First-principles data

1. bilayer of a-ZrO2 on top of a-SiO2, O atom (bonded to 2 Zr at 1.93 to 1.94 Å with an angle of 157°; 1.2 Å into the amorphous ZrO2 from the interface) in a stack: HSE06 (remark: one small model of the interface) ground-state IAO charge of O -0.73 e
2. HfO2/SiO2 on Si0.75Ge0.25(001) strained to Si, O atom (bonded to 2 Si at 1.63 to 1.67 Å with an angle of 141°; 3.4 Å from the defect's centre; 1.0 Å into the amorphous SiO2 from the Si0.75Ge0.25/SiO2 interface at the channel's upper face) at a Si dangling bond (backed by two Si and one Ge) (charge 0; spin moment 1 μB; 0.5 Å into the Si0.75Ge0.25 from the Si0.75Ge0.25/SiO2 interface at the channel's upper face) in a stack: HSE06 (remark: one small model of the interface; the alloy is an ordered stand-in) ground-state IAO charge of O -0.90 e
3. La-doped HfO2/SiO2 bilayer on the Si(001) substrate, O atom (bonded to 2 Si at 1.62 to 1.82 Å and 1 La at 2.48 Å; 0.4 Å into the amorphous SiO2 from the SiO2/HfO2 interface nearest the channel's lower face) in a stack: HSE06 (remark: one small model of the interface) ground-state IAO charge of O -0.87 e
4. bilayer of a-HfO2 on top of a-In3GaZn2O8, O atom (bonded to 4 Hf at 2.03 to 2.42 Å; 4.8 Å into the amorphous HfO2 from the interface) in a stack: HSE06 (remark: one small model of the interface) ground-state IAO charge of O -0.77 e
5. orthorhombic Hf0.5Zr0.5O2(100)/amorphous SiO2 stack, O atom (bonded to 2 Si at 1.65 Å with an angle of 113°; 1.6 Å into the amorphous SiO2 from the interface) in a stack: HSE06 (remark: one small model of the interface; the alloy is an ordered stand-in) ground-state IAO charge of O -0.90 e
6. SiO2 on (001) silicon (model 2), O atom (bonded to 2 Si at 1.62 to 1.67 Å with an angle of 119°; 1.4 Å from the defect's centre; 1.3 Å into the Si from the interface) at a regular Si-Si bond with added H and NH2 (charge 0; 0.4 Å into the Si from the interface) in a stack: HSE06 (remark: one small model of the interface) ground-state IAO charge of O -0.91 e
7. Ge(001)–HfO2 interface, O atom (bonded to 2 Ge at 1.83 to 1.84 Å and 1 Hf at 2.17 Å; 0.4 Å into the Ge from the interface) in a stack: HSE06 (remark: one small model of the interface) ground-state IAO charge of O -0.80 e
8. nitrided SiO2 on Si0.75Ge0.25(110) strained to Si, O atom (bonded to 2 Si at 1.62 to 1.66 Å with an angle of 135°; 0.2 Å into the amorphous SiO2 from the interface) in a stack: HSE06 (remark: one small model of the interface) ground-state IAO charge of O -0.91 e